AMSET without the carriers' screening of phonons (r2SCAN's bands fitted to HSE06's, with spin-orbit coupling) run on Ag2PdO3 (R3c), temperature: 900, bands: hse06, carriers: electrons, doping: 19 finished: polar optical phonon scattering rate of electrons in the pure crystal at 900 K = 75.0 per ps, Seebeck coefficient calculated with AMSET at 900 K and an electron concentration of 10¹⁹ cm⁻³ = -546 μV K⁻¹
AMSET without the carriers' screening of phonons (r2SCAN's bands fitted to HSE06's, with spin-orbit coupling) run on LuCuTe2 (P3m1), temperature: 900, bands: hse06, carriers: electrons, doping: 19 finished: polar optical phonon scattering rate of electrons in the pure crystal at 900 K = 190.2 per ps, Seebeck coefficient calculated with AMSET at 900 K and an electron concentration of 10¹⁹ cm⁻³ = -542 μV K⁻¹